Within r2SCAN with the gap of HSE06, with independent particles, orthorhombic Sn2OIF (space group Ama2) is found to have a 248 nm k value of the film of 1.68 and a 248 nm refractive index (RI) of the film of 2.61.